Simulation summary

1. BH2 on N(CH3)2-precovered Mo(110) (2.7 N(CH3)2/nm²), 1.12 nm² of surface per periodic cell: rev-vdW-DF2 d_min(B–Mo), adsorbate B to surface Mo 2.15 angstrom, d_min(H–Mo), adsorbate H to surface Mo 2.09 angstrom, d(B–H) in the adsorbate 1.25 angstrom